Calculations on the Bi2Sn2Au3 (110) surface (C2/m) (4.0-Å-thick slab) with HSE06 yield a vacuum work function of 4.2 eV.
With BEEF-vdW, we obtain for Al8Co7Ti (I4/mmm) (two dopants in close proximity) an electronic DOS in a window of about ±0.4 eV centered on the Fermi energy of 0.628 states/eV per atom.
Calculations on the CuLi3Cl4 (11-20) surface (R3m) (7.6-Å-thick slab) with HLE16 yield a valence band maximum below the vacuum level of 7.1 eV.
Calculations on a neutral V_Ag center (site 3 of 4) in Al7Ag5 (Pm) (24 atoms per supercell) with r2SCAN+SOC yield an electronic DOS in a window of about ±0.4 eV centered on the Fermi energy of 0.287 states/eV per atom.
With PET-OMat-S (machine-learned potential), we obtain for In5AlMn6Zr (P-6m2) a Hill shear modulus of 40.69 GPa, an E_VRH of 102.2 GPa, an elastic constant C11 of 132.9 GPa, an elastic constant C12 of 54.86 GPa, an elastic constant C13 of 20.07 GPa and an elastic constant C33 of 172.9 GPa.
Calculations on the Na2FrP (100) surface (Pmmn) (5.0-Å-thick slab) with PBEsol yield an electron affinity (EA) of 2.1 eV.
With OFR2, we obtain for NiAs-type AlP an electronic DOS in a window of about ±0.4 eV centered on the Fermi energy of 0.182 states/eV per atom.
Calculations on a neutral Sb vacancy (5-fold site) in La2PdNi4Sb3 (P-4m2) (30-atom cell, from the pure elements) with HSE06 (remark: doubtful: it includes the strain energy of another functional's geometry) yield an energy of formation of 3.3 eV.
Calculations on the D019 PtCo3 (0001) surface (8.2-Å-thick slab) with r2SCAN+rVV10 yield a vacuum work function of 5.0 eV.
With optB88-vdW, we obtain for a Te_Cl center (6-fold site) in LiCsCl2 (P4/nmm) (on 1 of 16 sublattice sites) a net spin magnetization integrated over the cell of 1.001 μB and a maximum site-projected spin moment of 0.428 μB.
With HSE06, we obtain for a neutral V_Al center in Al2CuAg2 (R-3m) (35 atoms per supercell) an electronic DOS in a window of about ±0.4 eV centered on the Fermi energy of 0.265 states/eV per atom.
Calculations on NaIBr2 (P6_3/mmc) with r2SCAN yield a mean atomic volume of 37 Å³/atom.
With r2SCAN+SOC, we obtain for a neutral Ti vacancy (site 1 of 2) in Ti2NbSn (Ama2) (32-atom cell) an electronic DOS in a window of about ±0.4 eV centered on the Fermi energy of 1.183 states/eV per atom.
With PBEsol, we obtain for a Si_N center in Rb2TeN2 (C2/c) (on 1 of 12 sublattice sites) a net spin magnetization integrated over the cell of 1 μB and a maximum site-projected spin moment of 0.174 μB.
With rMS-RPBEl, we obtain for a Mg_In center (next to 2 As and 2 P) in GaIn5P4As2 (P-4m2) (on 1 of 10 sublattice sites) (remark: doubtful: it includes the strain energy of another functional's geometry) a ΔE_sub of 0.0 eV.
With PET-OMat-S (machine-learned potential), we obtain for Sc5AsTe5 (C2/m) a formation energy per atom of -1.2 eV atom⁻¹.